amorphous SiO2 with 4.1 OH per nm², reaction PH3 → PH2* + H* (with the H going to the surface's O, opening one of the surface's Si-O bonds), 1.45 nm² cell; ωB97M-V//r2SCAN+rVV10 (remark: r2SCAN+rVV10 missed its lab check on barriers; one patch of a glass that a learned potential made; the slab has a lower form); activation barrier (from the adsorbed state): 2.56 eV; transition-state energy (relative to the separated reactants): 2.10 eV